Calculated properties

r²SCAN+rVV10 run on a-SiOCN containing 11 at.% H (Si₄₀O₄₀N₁₈C₁₀H₁₄ cell), one Xe atom, at rest in the deepest energy well of a single cell, centered 2.91 Å from the closest atom of the undisturbed matrix, with a closest contact of 2.91 Å between Xe and H (remark: the glass is a bond-switching model) finished: highest harmonic frequency of the guest (host atoms fixed) = 50 cm^-1, harmonic vibrational frequency of the guest's 2nd highest mode with the glass atoms frozen = 50 cm^-1, ω_harm of the guest (3rd highest mode, fixed host) = 30 cm^-1
r2SCAN run on melt-quenched amorphous InGaZnO₄ (quench rate 3 K/ps), O atom (bonded to 2 In and 1 Ga; 3.78 Å from the defect) at interstitial H (charge -1; as H on metal; nearest metals Ga at 1.7 Å, Zn at 1.8 Å, Ga at 2.5 Å, In at 2.9 Å and In at 3.2 Å) (remark: such values missed their lab check; a learned potential made the glass; usually not the lowest form at this charge) finished: oxygen-17 quadrupolar coupling C_Q = 5.36 MHz, asymmetry ηQ of the quadrupole coupling tensor = 0.18